boron dopant replacing silicon at site 1 of atomic plane 4 (coordinated by 4 Si) at the interface between silicon and amorphous Ti0.50Si0.50, sample 5 by HSE06 + SOC -> dopant segregation energy referenced to the bulk -1.14 eV, change in n-type Schottky barrier height 0.671 eV
O/Ti(0001) adsorption system by PET-MAD (a learned potential) -> oxygen adsorption energy (θ = 1/4 ML) -7.18 eV, incremental adsorption energy of O from 1/4 to 1/2 ML coverage -7.10 eV, ΔE_ads(O, 1/2 → 1 ML) -6.34 eV, perpendicular O vibrational frequency at 1/4 ML 492 cm^-1
gallium dopant replacing silicon at site 1 of atomic plane 3 (coordinated by 4 Si) at the interface between silicon and amorphous Ti0.33Si0.67, sample 1 by r2SCAN (VASP, relaxed) -> dopant segregation energy referenced to the bulk -0.38 eV, change in n-type Schottky barrier height 0.413 eV, ΔV on dopant incorporation 0.741 Å³
oxygen on a monolayer of Cu on Pd on Cu(111) at +5.5% strain by PET-MAD (a learned potential) -> oxygen adsorption energy (θ = 1/4 ML) -2.90 eV, incremental adsorption energy of O from 1/4 to 1/2 ML coverage -1.85 eV, ΔE_ads(O, 1/2 → 1 ML) -0.194 eV, perpendicular O vibrational frequency at 1/4 ML 411 cm^-1
S hopping along Si⁰-Si²⁺-O at a Si(001)/SiO2 interface, model B (entry 30: Si-Si 2.37 Å, Si-O-Si 143°) at +1.0% strain by HSE06 (CP2K, on relaxed structures, mesh: 1) -> energy difference for the hop (final minus initial) 2.47 eV, activation barrier Ea for the diffusion jump 3.66 eV
O2 on O-precovered Re(0001) (θO = 3/8 ML, O away from the pair) by the mean of r2SCAN and BEEF-vdW -> E_act (O2 diss.) 0.00 eV, dissociative chemisorption energy ΔE_diss of O2 -6.32 eV, φ of the starting surface before O2 is added 5.53 eV
COF2 leaving HF2Si-OCF3 by OrbMol (a learned potential, on PBE0 structures) -> activation energy 1.289 eV, reaction energy -0.134 eV
Sb for Ge in the film (site 11, with 5 Ti, 2 Ge and 1 Si as neighbours) at a contact of amorphous Ti0.50(Si,Ge)0.50 on Si0.5Ge0.5, sample 11 by r2SCAN (VASP, relaxed) -> dopant segregation energy referenced to the bulk -0.38 eV, change in n-type Schottky barrier height 0.0136 eV, ΔV on dopant incorporation 8.16 Å³
O hopping along O-Si⁴⁺-O in amorphous SiO2, model G (around 70: Si-O-Si 132° and 141°) by PET-MAD (a learned potential) -> energy difference for the hop (final minus initial) 1.16 eV, activation barrier Ea for the diffusion jump 1.44 eV
formation of H3Ge–AlH–OH from AlH and H3Ge–OH by insertion by MP2 (Psi4) -> binding energy of the pre-reaction complex 53.04 kJ/mol, energy of the insertion transition state relative to the free reactants -23.62 kJ/mol, ΔE_rxn -268.50 kJ/mol
Se for Si in the film (site 5, with 6 Ti and 2 Si as neighbours) at a contact of amorphous Ti0.50Si0.50 on Si, wide sample 4 by r2SCAN (VASP, relaxed, force limit: 0.01) -> dopant segregation energy referenced to the bulk -1.96 eV, change in n-type Schottky barrier height 0.0218 eV, ΔV on dopant incorporation 4.29 Å³
substitutional Se on Ge site 1 (4 Ti, 2 Ge and 1 Si neighbors) in the amorphous Ti0.50(Si,Ge)0.50 contact film on Si0.5Ge0.5 (sample 22) by HSE06 + SOC -> dopant segregation energy referenced to the bulk -2.59 eV, change in n-type Schottky barrier height 0.0717 eV
a (11-24) grain boundary in Ru with C in hole 2 by r2SCAN (our DFT code, on a learned potential's structure) -> resistance-area product 0.5516 fΩ m²
a Σ3(111) grain boundary in Ir with F for its roomy atom and Si for its tight atom, in a 2-fold cell by PET-MAD (a learned potential) -> energy of segregation per defect -0.837 eV, grain-boundary energy γGB -1.99 J/m2, volume expansion per unit boundary area 2.03 Å
oxygen adsorbed on V(110) with a subsurface Tc layer by HSE06 (VASP) -> oxygen adsorption energy (θ = 1/4 ML) -5.61 eV, incremental adsorption energy of O from 1/4 to 1/2 ML coverage -4.60 eV, Δφ(θ = 1/4 ML) -0.19 eV
H2(H3C)Si-OSi(OH)3 (g) by OrbMol (a learned potential, on PBE0 structures) -> bond energy E(Si–O) 5.821 eV, E_rxn with atomic fluorine -0.598 eV
a-Ti0.50(Si,Ge)0.50/Si0.5Ge0.5 contact sample #9 with Si-site Sn (plane 1, site #1, neighbors 1 × Ti, 2 × Ge, 2 × Si) by r2SCAN (our DFT code, on VASP's structure, spin orbit: False) -> dopant segregation energy referenced to the bulk 0.0813 eV, change in n-type Schottky barrier height -0.0266 eV
S-doped Mo Σ3(112) grain boundary (interstitial site 2 plus the spacious substitutional site, 3-fold cell) by r2SCAN -> energy of segregation per defect -0.953 eV, grain-boundary energy γGB -0.157 J/m2, volume expansion per unit boundary area 0.763 Å, resistance-area product 1.054 fΩ m²
oxygen chemisorbed on a one-atom-thick iridium overlayer on silver on the (110) face of tungsten by BEEF-vdW (Quantum ESPRESSO) -> oxygen adsorption energy (θ = 1/4 ML) -2.40 eV, incremental adsorption energy of O from 1/4 to 1/2 ML coverage -2.18 eV, ΔE_ads(O, 1/2 → 1 ML) -0.758 eV, Δφ(θ = 1/4 ML) 0.02 eV, perpendicular O vibrational frequency at 1/4 ML 384 cm^-1
Si0.5Ge0.5/amorphous Ti0.33(Si,Ge)0.67 interface (sample 3) with B in place of Si at site 1 of layer 1 (neighboring atoms: 1 Ge and 3 Si) by r2SCAN (VASP, relaxed) -> dopant segregation energy referenced to the bulk -0.119 eV, change in n-type Schottky barrier height 0.389 eV, ΔV on dopant incorporation -8.46 Å³
indium dopant replacing silicon at site 4 of atomic plane 2 (coordinated by 4 Si) at the interface between silicon and amorphous Mo0.33Si0.67, sample 2 by HSE06 + SOC -> dopant segregation energy referenced to the bulk -1.39 eV, change in n-type Schottky barrier height 0.0524 eV
oxygen adlayer on a Ni(111) slab at +7.7% strain with the second metal layer replaced by Pt by BEEF-vdW (Quantum ESPRESSO) -> oxygen adsorption energy (θ = 1/4 ML) -2.62 eV, incremental adsorption energy of O from 1/4 to 1/2 ML coverage -1.93 eV, ΔE_ads(O, 1/2 → 1 ML) -0.785 eV, perpendicular O vibrational frequency at 1/4 ML 404 cm^-1
antimony dopant replacing silicon at site 1 of atomic plane 4 (coordinated by 4 Si) at the interface between silicon and amorphous Ti0.50Si0.50, sample 14 by a tunnelling model on r2SCAN (VASP, relaxed, spin orbit: False) -> log10 of the specific contact resistivity in Ω·cm² -9.50
Σ = 3 (112) boundary in elemental iridium by r2SCAN -> grain-boundary energy γGB 0.944 J/m2, volume expansion per unit boundary area 0.235 Å, resistance-area product 0.5594 fΩ m²